DFT results

| Formula | Space group | Case | Theory | ħω_min of the three O normal modes (frozen host) [meV] | O vibrational energy ħω (middle of three modes, frozen host lattice) [meV] | Highest vibrational mode energy ħω of O (host atoms fixed) [meV] |
|---|---|---|---|---|---|---|
| Ti2CN | I41/amd | interstitial O, most stable site, O takes a site of N and pushes that atom out, O next to 6 Ti and 1 C, one N atom moved from its own site to a site of C, host C displaced off the lattice sites | DFT-r2SCAN | 44 | 47 | 57 |
| rhenium | P6_3/mmc | O trapped at a vacancy, O coordinated by 3 Re | DFT-r2SCAN | 57 | 57 | 65 |